With rev-vdW-DF2, we obtain for the surface reaction CH2_ads → CH_ads + H_ads on Al3Sc(111), Al/Sc termination (remark: not checked against measurements) a reaction energy with each species adsorbed separately of 0.47 eV.

Calculations on the ligand transfer F* + AlCl(CH3)2 → Cl* + AlF(CH3)2, which hands Cl to a top Al atom (originally bonded to 3 O and 3 F) on fluorinated alpha-Al2O3(0001), 15.3 F/nm² (lateral cell area of 1.37 nm²) with RPBE//r²SCAN+rVV10 (remark: not checked against measurements; a surface atom is also pulled from its site; the product has a lower form) yield an energy of reaction between the separated reactants and the separated products of 1.75 eV and an energy to desorb the gaseous product of 0.71 eV.

With HSE06-D3(BJ)//r²SCAN+rVV10, we obtain for the etch step *AsH2 + *AsH → *As + AsH3(g) (AsH3 forming from AsH2 and a neighbouring AsH; once the site has reacted with 3 HF) on bare In0.5Ga0.5As(110) (1.46 nm² cell) (remark: not checked against measurements; other bonds change too; the alloy is an ordered stand-in; the initial surface may have a lower form) a reaction energy to separated products at the most favorable site found of 1.48 eV.

With optB88-vdW//rev-vdW-DF2, we obtain for the decomposition of surface-bound CHCHCHCCCHO to surface-bound CHCHCHCCCO and hydrogen adatom on Ru(10-11) (remark: not checked against measurements) a reaction energy with each species adsorbed separately of 0.29 eV.